- BeCu3S4 in P-43m: LDA (remark: doubtful: it includes the strain energy of another functional's geometry) formation energy referenced to the F-43m phases of BeS and CuS 27.78 meV per atom